Task: estimate the GGA-PBEsol result for the monoclinic Mg2Au2Ag3(001) surface (C2/m, monoclinic) (d_slab = 12.9 Å).
Answer: γ_surf 1.20 J m⁻²

Q: What does r2SCAN meta-GGA give for the tetragonal Au4InSnSb2(100) surface (I4/mmm, tetragonal) (d_slab = 5.6 Å) (remark: doubtful)?
A: The DOS near EF (about ±0.2 eV) is 0.522 states/eV per atom.

Q: What does HSE12+SOC give for trigonal Ba2MgF6 (P-3m1, trigonal)?
A: The computed bandgap energy is 10.13 eV.

Task: estimate the r2SCAN meta-GGA result for rhombohedral Mn2FeCo (R3m, rhombohedral).
Answer: DOS near EF (about ±0.2 eV) 0.545 states/eV per atom, average Fermi velocity 4.095 10⁵ m/s, electron spin polarization in an energy window around EF -43.41 % and largest on-site spin moment 3.724 μ_B

Q: What does DFT-LDA give for neutral H in an interstitial position in tetragonal YInAl2N4 (I-4, tetragonal) (periodic cell with 40 atoms)?
A: The computed largest energy gap near the Fermi level is 1.751 eV and the computed HOMO-LUMO gap is 0.000 eV.

Task: estimate the DFT-LDA result for the (100) surface of Zr4NiGe (I422) (13.0 Å film).
Answer: computed bandgap energy 0.00 eV

Task: estimate the r2SCAN meta-GGA result for monoclinic La2Ti13Se12 (C2/m, monoclinic) (large pair separation).
Answer: DOS near EF (about ±0.4 eV) 0.696 states/eV per atom and pair interaction energy E_int (negative values indicate attraction) -1.442 eV

Q: What does DFT-LDA give for orthorhombic Hf2O (Pnnm, orthorhombic)?
A: The DOS near EF (about ±0.4 eV) is 0.387 states/eV per atom.